palmierite-type Ba3Nb2O8 (space group R-3m, rhombohedral), yttrium dopant on a niobium site (Y_Nb), 1/4 substitution by DFT-PBEsol => unit-cell parameter a 5.992 Å, c 21.59 Å, average bond length at the dopant site (4 nearest neighbors) 2.075 Å, relative change in volume per atom 1.340 %
trigonal Ca3Cu2Zn2P4 (space group P-3m1, trigonal), silicon dopant on a phosphorus site (Si_P) (3-fold site), 1/12 substitution by DFT (r2SCAN) => unit-cell parameter a 4.009 Å, c 14.84 Å, average bond length at the dopant site (3 nearest neighbors) 2.330 Å, relative change in volume per atom 0.858 %
orthorhombic CaTiO3, bismuth dopant on a calcium site (Bi_Ca), Bi doping level: 12.5% by DFT (r2SCAN) => unit-cell parameter a 5.472 Å, b-axis lattice constant 7.660 Å, c 5.376 Å, average bond length at the dopant site (8 nearest neighbors) 2.500 Å, relative change in volume per atom 1.134 %
KNaAl2Ge2 (space group P4mm), Si substituting for Ge (site 2 of 2), 12.5% Si by DFT (r2SCAN) => unit-cell parameter a 4.201 Å, c 8.037 Å, average bond length at the dopant site (4 nearest neighbors) 2.555 Å, relative change in volume per atom -0.537 %